HSE06 predicts that C replacing Si in low quartz (SiO2) (spin state with total moment 1 μB for defect charge +1 and 0 μB for defect charge 0) (remark: from an extrapolated curve; such values missed their lab check) has a lattice relaxation energy in charge state +1, starting from the relaxed structure of charge state 0 of 2.16 eV.
DD-r2SCAN gives a complex of La replacing Hf and an O vacancy in m-HfO2 (O site type: 3 × Hf at mean 2.08 Å, spin polarization 1 μB at q = +2 and 0 μB at q = +1) (remark: from an extrapolated curve; such values missed their lab check) a lattice relaxation energy in charge state +2, starting from the relaxed structure of charge state +1 of 1.09 eV and a Huang-Rhys parameter for charge state +2, from the relaxed geometry of charge state +1 of 36.
DD-r2SCAN predicts that a complex of an interstitial H atom and an interstitial O atom in diamond cubic Si (spin state with total moment 0 μB for defect charge +1 and 1 μB for defect charge 0) (remark: one charge is never the lowest (negative U); such values missed their lab check) has a lattice relaxation energy in charge state +1, starting from the relaxed structure of charge state 0 of 0.09 eV, a Huang-Rhys parameter for charge state +1, from the relaxed geometry of charge state 0 of 2.9, an effective phonon energy ħΩ in charge state +1, along the +1/0 configuration coordinate of 31 meV, a lattice relaxation energy in charge state 0, starting from the relaxed structure of charge state +1 of 0.06 eV, a Huang-Rhys parameter for charge state 0, from the relaxed geometry of charge state +1 of 2.7 and an effective phonon energy ħΩ in charge state 0, along the +1/0 configuration coordinate of 22 meV.
r²SCAN gives Os on Al's site in alpha-Al2O3 (space group R-3c) (net spin 1 μB at charge 0 and 0 μB at charge -1) (remark: such values missed their lab check) a lattice relaxation energy in charge state 0, starting from the relaxed structure of charge state -1 of 1.12 eV, a Huang-Rhys parameter for charge state 0, from the relaxed geometry of charge state -1 of 16, an effective phonon energy ħΩ in charge state 0, along the 0/-1 configuration coordinate of 61 meV, a lattice relaxation energy in charge state -1, starting from the relaxed structure of charge state 0 of 1.08 eV, a Huang-Rhys parameter for charge state -1, from the relaxed geometry of charge state 0 of 15 and an effective phonon energy ħΩ in charge state -1, along the 0/-1 configuration coordinate of 59 meV.
HISS gives interstitial B in zinc-blende SiGe (space group F-43m) (an ordered alloy, net spin 0 μB at charge +1 and 1 μB at charge 0, in a metastable form at charge 0) (remark: one charge is never the lowest (negative U); from an extrapolated curve; such values missed their lab check) a lattice relaxation energy in charge state 0, starting from the relaxed structure of charge state +1 of 0.80 eV.
HSE06 predicts that Be replacing C in 4H-SiC (at the k site of C, total magnetic moment 1 μ_B for q = -1 and 0 μ_B for q = -2) (remark: the same atoms are lower as another defect; such values missed their lab check) has a lattice relaxation energy in charge state -1, starting from the relaxed structure of charge state -2 of 0.41 eV, a Huang-Rhys parameter for charge state -1, from the relaxed geometry of charge state -2 of 6.6, an effective phonon energy ħΩ in charge state -1, along the -1/-2 configuration coordinate of 56 meV, a lattice relaxation energy in charge state -2, starting from the relaxed structure of charge state -1 of 0.41 eV, a Huang-Rhys parameter for charge state -2, from the relaxed geometry of charge state -1 of 6.5 and an effective phonon energy ħΩ in charge state -2, along the -1/-2 configuration coordinate of 56 meV.
r²SCAN gives F replacing N in wurtzite GaN (spin state with total moment 0 μB for defect charge +2 and 1 μB for defect charge +1) (remark: one charge is never the lowest (negative U); such values missed their lab check) a lattice relaxation energy in charge state +2, starting from the relaxed structure of charge state +1 of 1.18 eV.
HISS predicts that Co replacing Zr in m-ZrO2 (spin state with total moment 5 μB for defect charge +2 and 4 μB for defect charge +1) (remark: the same atoms are lower as another defect; the spin is unsure; such values missed their lab check) has a lattice relaxation energy in charge state +2, starting from the relaxed structure of charge state +1 of 1.11 eV, a Huang-Rhys parameter for charge state +2, from the relaxed geometry of charge state +1 of 27, an effective phonon energy ħΩ in charge state +2, along the +2/+1 configuration coordinate of 35 meV, a lattice relaxation energy in charge state +1, starting from the relaxed structure of charge state +2 of 1.61 eV, a Huang-Rhys parameter for charge state +1, from the relaxed geometry of charge state +2 of 42 and an effective phonon energy ħΩ in charge state +1, along the +2/+1 configuration coordinate of 34 meV.